Calculated properties

Calculations on IrMnB4 (Pmm2, #25) with PET-OMat-S (machine-learned potential) yield a lowest optical phonon frequency at Γ (imaginary shown as negative) of 171.4 cm⁻¹.
With PBE, we obtain for the (101) surface plane of C16 NiZr2 (I4/mcm, #140) (d_slab = 6.1 Å) a γ_surf of 1.7 J/m2.
With PBEsol, we obtain for the (10-10) surface of AgAl (R-3m) (6.7 Å film) an electronic density of states near the Fermi level (within about 0.2 eV) of 0.316 states/eV per atom.
With PET-OMat-S (machine-learned potential), we obtain for a neutral Mn-on-Ir antisite in Mn3Ir (P63/mmc) (24-atom cell, Ir-rich) a formation energy E_f of 1.2 eV.
With SevenNet-l3i5 (machine-learned potential), we obtain for Pb3GeSSeTe2 (Pmm2, #25) a volume of 30 A^3/atom.
Calculations on the (010) surface of SnGe2Te3 (Cm) (8.5 Å film) with HSE03 yield an ionisation energy of 4.7 eV.
With PBEsol, we obtain for neutral V(P) in cristobalite-like BPO4 (30-site supercell) a total magnetic moment per cell of 1 Bohr magnetons and a maximum site-projected spin moment of 0.156 Bohr magnetons.
With MACE-MPA-0 (machine-learned potential), we obtain for BaFeCoAs2 (I-4m2) a lowest optical phonon frequency at Γ (imaginary shown as negative) of 97.21 cm⁻¹.
With r²SCAN, we obtain for Se(N) (site 2 of 8) in Si3Ge3N8 (Pm, #6) (6.25% Se-doped) a total magnetic moment per cell of 1 Bohr magnetons and a maximum site-projected spin moment of 0.252 Bohr magnetons.
Calculations on the (001) surface of WMo (Imma) (17.8 Å film) with EAM (force field) yield a γ_surf of 2.4 J/m2.
Calculations on LaCeTeI2 (R3m, #160) with PBE+D3(BJ) yield a volume of 36 A^3/atom.
Calculations on NbInO4 (P2/c, #13) with PW91 yield a theoretical bandgap energy of 2.9 eV.